Task: estimate the HSE06 on r2SCAN geometries result for a Ga atom (bonded to 4 O; 2.80 Å from the defect) at an O vacancy (charge 0; the missing O was bonded to 3 Ga; nearest metals Ga at 1.7 Å, Ga at 1.9 Å, Ga at 2.4 Å, Ga at 2.8 Å and Zn at 3.3 Å) in amorphous InGaZnO4 (cooled at 3 K/ps) (remark: such values missed their lab check; a learned potential made the glass).
Answer: C_Q(⁷¹Ga) 15.6 MHz